{"compound": "reactant complex of the gas-phase reaction Ru(tmm)(CO)2 + Si(OH)3(Si(OH)3) → Ru(Si(OH)3)2(tmm)(CO)2", "system": "singlet; second reactant: a molecular model of an oxygen vacancy, which is an Si-Si bond; surface modeled: silica; tmm: trimethylenemethane", "method": "ωB97X-D3(BJ)", "Si-Si distance (bond that the reaction breaks) [Å]": 2.32, "Si-Si Mayer bond order (bond that the reaction breaks)": 0.88, "Ru-Si distance (shorter bond that the reaction forms) [Å]": 3.30, "Ru-Si Mayer bond order (shorter bond that the reaction forms)": 0.03, "Ru-Si distance (longer bond that the reaction forms) [Å]": 4.06, "Ru-Si Mayer bond order (longer bond that the reaction forms)": 0.00}
{"compound": "CH₂CH₂CHC/Ir(211)", "method": "rev-vdW-DF2", "net Bader charge on the adsorbate [e]": -0.41, "work function change on adsorption (one adsorbate per 1.09 nm²) [eV]": -0.52, "highest harmonic wavenumber of the adsorbate [cm-1]": 2982}